{"compound": "amorphous Si3N4 with one added Nb atom", "system": "charge state +4, averaged over the lowest-energy site in each cell", "method": "DFT-r2SCAN", "remark": "this method missed its lab check; a learned potential made the glass; the guest binds to a flaw of the glass in some cells", "distance from Nb to its nearest atom [Å]": 1.98}